r2SCAN+rVV10 gives a neutral missing Se atom in Ag2CdSnSe3S in Cm, no. 8 a change in net magnetic moment per vacancy of 0.00 μ_B. DFT-HSE06 predicts that ErBiO3 (erbium bismuth oxide) in R3c, no. 161 (remark: 4f levels left out) has a calculated direct band gap of 4.67 eV and a calculated band gap with SOC of 4.16 eV. r2SCAN+rVV10 gives pyrite-type magnesium peroxide a total magnetic moment per atom of 0.00 Bohr magnetons per atom. As measured, HfSiO4 (amorphous) has a band gap of 6.0 eV. DFT-HSE06 predicts that hafnium orthosilicate (HfSiO4) in I41/amd, no. 141 has a calculated direct band gap of 7.66 eV and a calculated band gap with SOC of 7.27 eV. DFT-r2SCAN gives a (0 0 1) slab of CaY2S4 (calcium yttrium sulfide) in Pnma, no. 62 an IP of 6.25 eV. DFT-r2SCAN gives Tb6PdSe5 in C2/m a volume per atom of 24.2 Å³ per atom. DFT-r2SCAN predicts that calcium nitride (Ca3N2) in P-3m1, no. 164 has a volume per atom of 17.1 Å³ per atom. DFT-r2SCAN gives K2NiF4-type Sr2CoO4 (remark: the magnetic order is undecided) a max. atomic moment of 1.72 μ_B, a magnetisation μ_0M of 0.00 T and an unsigned degree of spin polarisation at E_F of 0.00 %. DFT-r2SCAN predicts that ordered AgGaSe1.5S0.5 in C2, no. 5 has a high-frequency dielectric constant ε_∞ (r2SCAN) of 7.30. RPBE predicts that a (1 0 3) slab of ErMn2Ge2 (erbium manganese germanide) in I4/mmm, no. 139 has an E_ads(H) from RPBE of -0.03 eV, a RPBE-calculated adsorption energy E_ads for CO of -1.18 eV and a RPBE adsorption energy of H relative to that of CO of 1.15 eV. DFT-r2SCAN predicts that the (201) surface of YTa3N6 in P21/m has a work function φ of 5.42 eV. DFT-r2SCAN predicts that Ta2NiAs (tantalum nickel arsenide) in P21/m, no. 11 has a modulus of rigidity of 101 GPa and a modulus of elasticity of 264 GPa. DFT-r2SCAN gives Ag2Au5 intermetallic in C2/c, no. 15 a bulk elastic modulus of 137 GPa. DFT-HSE06 predicts that potassium aluminate (KAlO2) in I-42d, no. 122 has a calculated direct band gap of 5.90 eV. DFT-r2SCAN predicts that a (3 1 0) slab of α-protactinium has a γ_surf of 1.75 J/m2. DFT-PBEsol predicts that CaMgSi in Pnma has a modulus of rigidity of 42 GPa and a modulus of elasticity of 99 GPa. r2SCAN+rVV10 gives a neutral missing Cu atom in Y2Cu2Ag intermetallic in Cmmm, no. 65 (Cu-rich) a defect formation energy of 0.76 eV. r2SCANh predicts that Mg7Hg8NiO16 (magnesium mercury nickel oxide) in C2/m, no. 12 has a volume per atom of 13.2 Å³ per atom. DFT-r2SCAN predicts that the (001) surface of HfVO4 in C2/m has a γ_surf of 0.92 J/m2. r2SCAN+rVV10 predicts that SrInBi2 intermetallic in P4/mmm, no. 123 has a volume per atom of 30.6 Å³ per atom. DFT-r2SCAN predicts that CaGd4O7 (calcium gadolinium oxide) in C2/m, no. 12 has a formation enthalpy of -3.54 eV per atom. DFT-r2SCAN gives Ruddlesden–Popper Ba3Sn2O7 a modulus of rigidity of 69 GPa and a modulus of elasticity of 174 GPa. DFT-r2SCAN predicts that the (10-11) surface of La7RhTi8Sb8O48 in P312 has a γ_surf of 0.96 J/m2. DFT-r2SCAN gives V3GaC (vanadium gallium carbide) in Cmcm, no. 63 an equilibrium crystal shape (ECS) elongation of 1.05, a Wulff shape flatness of 1.16, a fractional area of the dominant set of symmetry-equivalent faces on the Wulff polyhedron of 40 %, an area-weighted mean surface energy from the Wulff construction of 2.43 J/m2, a 5 nm particle formation energy of -0.248 eV per atom and a particle sphericity from the Wulff construction of 0.92. DFT (LDA) gives indium(III) antimonide (InSb) an area-weighted mean surface energy from the Wulff construction of 0.539 J/m2, a Wulff shape flatness of 1, an equilibrium crystal shape (ECS) elongation of 1, a particle sphericity from the Wulff construction of 0.95 and a 5 nm particle formation energy of 0.056 eV per atom. r2SCAN+D4 predicts that AgBiO2 (silver bismuth oxide) in P21/m, no. 11 has a total magnetic moment per atom of 0.00 Bohr magnetons per atom. DFT-r2SCAN gives Sr2La2O5 (strontium lanthanum oxide) in Cmce, no. 64 a formation enthalpy of -3.31 eV per atom. the study of adsorption in HSE06 (starting from r2SCAN's structures) gives a (01-12) slab of strontium magnesium tantalate (Sr3MgTa2O9) in P-3m1, no. 164 an E_ads of OH (HSE06) of 1.13 eV. DFT-r2SCAN gives BiIn28Ga3O48 in P-1 (no spin) a formation enthalpy of -1.83 eV per atom. r2SCAN+rVV10 gives the (001) surface of Ge4S9 in Pca21 a γ_surf of 0.10 J/m2. DFT-r2SCAN predicts that a P interstitial in Y5ZrN6 (yttrium zirconium nitride) in C2/m, no. 12 (remark: with one N atom pushed out of its site) has a binding energy (BE) of one additional P atom of -4.06 eV and a volume occupied by a single inserted P atom of 24.9 Å³. a learned potential gives Ho2CuSi3 (holmium copper silicide) in Fmmm, no. 69 (pair: Cu Si) a lowest two-atom swap energy from a machine-learned potential (MLIP-relaxed cells, no DFT relaxation) of 0.34 eV and an energy above the parent crystal of the most favorable other chemical ordering, from a machine-learning interatomic potential in cells optimized by it and not by DFT (smallest cells, or any if clearly below the parent) of 4 meV/atom.